First-principles data

r²SCAN gives a dilute Na solute in Ti4N5 [I4/m] a heat of solution of Na of 0.91 eV, a heat of solution of Na at saturation of 1.96 eV and a change of volume by one atom of Na of 10.2 Å³.